## SnCd3S2TeSe [Pmm2]
DFT (r2SCAN) results
V/N: 23.9 Å3/atom

## MgPb2GeS4 [Pmm2]
DFT-PBEsol results
V/N: 22.0 Å3/atom

## BiRu8Y6Sb [P2/m]
DFT (r2SCAN) results
V/N: 18.8 Å3/atom

## Cu2Pt [I41/amd]
PET-OMat-S (machine-learned potential) results
V/N: 13.2 Å3/atom

## GaBi [P2/m]
MACE-MPA-0 (machine-learned potential) results
remark: doubtful
V/N: 26.2 Å3/atom

## Ni5Al [Pmmn]
DFT-PBEsol results
V/N: 10.7 Å3/atom

## Pb3Si3C4Ge2 [Cm]
DFT (r2SCAN) results
V/N: 17.7 Å3/atom

## Al2CuAu4Mg [R-3m]
EAM (force field) results
V/N: 17.1 Å3/atom